beta-GaSe (P63/mmc), sheet, 1 layer; r2SCAN+D3(BJ) (remark: doubtful: it includes the strain energy of another functional's geometry); formation energy: -0.64 eV/atom
W2MoSi6 (C2/m), (001) surface, 13.4 Å film; WC; work function Φ: 3.90 eV
W₂MoS₆, neutral molybdenum-on-tungsten antisite (site 1 of 2) in a sheet, 27-atom host supercell; LDA; ionisation energy: 6.05 eV
HfZr₃N₄ (C2/m), neutral missing hafnium atom, 32-atom host supercell; PBE; mean density of states in a window of roughly ±0.4 eV centred on EF: 0.267 states/eV per atom
NaBiO₂ (C2/c), (001) surface plane, d_slab = 9.6 Å; revPBE (remark: doubtful: it includes the strain energy of another functional's geometry); γ_surf: 0.31 J m-2
Al4PAsSb2 (Cm); MACE-MPA-0 (machine-learned potential); formation energy: -0.31 eV/atom
3R-MoS₂ (R3m), two-dimensional structure, number of layers: 4; non-SCC DFTB+LJ (tight binding); average electron effective mass: 0.60 m₀
Al₃GaAs₄ (P-43m), neutral gallium self-interstitial, 32-atom host supercell; r²SCAN; computed gap between the highest occupied and lowest unoccupied levels: 0.000 eV